| Compound | Case | Method | Remark | Quadrupolar coupling C_Q(²H) [MHz] | Quadrupolar asymmetry parameter ηQ |
|---|---|---|---|---|---|
| low-density amorphous InGaZnO4 (5.53 g/cm³) | H atom (neighbours Ga at 1.62 Å (which has 3 O), In at 2.11 Å (5 O); nearest O at 2.73 and 2.77 Å) at an O vacancy holding two H (charge +2; as one H on metal and a hydroxyl; the missing O was bonded to 3 In and 1 Ga; nearest metals Ga at 1.9 Å, In at 2.3 Å, In at 2.4 Å, In at 2.6 Å and In at 3.5 Å) | LAK on r2SCAN geometries | such values missed their lab check, which had only other elements; a learned potential made the glass; includes a lasting rearrangement of the glass | 0.068 | 0.25 |